Simulation summary

At the DFT (r2SCAN) level, the 119Sn Mössbauer spectrum of Ba3Pd2Sn7 (Cmmm) shows an average Mössbauer isomer shift (IS) referenced to CaSnO3 or SnO2 of 2.29 mm/s.